DFT results

formula	symmetry	method	density of states within about 0.2 eV of the Fermi level [states/eV per atom]	mean Fermi velocity [10⁵ m/s]
L10 GaTi	P4/mmm, #123	DFT-PBE	0.696	4.235